Calculated properties

When a neutral C vacancy in a sheet of NiCuC4N4 (20-atom cell) is calculated with DFT-HSE06, the computed HOMO-LUMO gap is 1.966 eV, the total magnetic moment per cell is 2 μB and the largest local magnetic moment (spin contribution) is 0.719 μB. We ran DFT (LDA) on a neutral native tellurium interstitial in AuGa5Te8 [C2, no. 5] (56-atom supercell) and found that its computed HOMO-LUMO gap is 0.000 eV. We ran DFT-HSE06 on an indium-on-magnesium substitution in CaGa2Mg [Fm-3m, no. 225] (substitution level 1/8) and found that its computed HOMO-LUMO gap is 0.000 eV. When CuO7Rb4Si2 [P-1, no. 2] is calculated with DFT-PBEsol, the computed HOMO-LUMO gap is 0.735 eV. We ran DD-RSH-CAM on an arsenic-on-oxygen substitution (5-fold site) in orthorhombic calcium titanium trioxide (substitution level 1/24) and found that its computed HOMO-LUMO gap is 1.841 eV, its total magnetic moment per cell is 1 μB and its largest local magnetic moment (spin contribution) is 0.401 μB. We ran r2SCAN+D4 on a hydrogen-on-oxygen substitution (site 3 of 3) in MgSeO4 (magnesium selenate) [Pnma, no. 62] (substitution level 1/32) and found that its computed HOMO-LUMO gap is 1.457 eV. We ran DFT-HSE06 on a neutral native nitrogen interstitial in ordered YSc2.5Ga0.5N4 [C222, no. 21] (32-atom supercell) and found that its computed HOMO-LUMO gap is 1.044 eV, its total magnetic moment per cell is 1 μB and its largest local magnetic moment (spin contribution) is 0.300 μB. When a phosphorus-on-sulfur substitution (site 4 of 4) in ordered W0.75Mo0.25SSe0.5Te0.5 [P3m1, no. 156] (substitution level 1/16) is calculated with HSE06+D3(BJ), the computed HOMO-LUMO gap is 0.000 eV.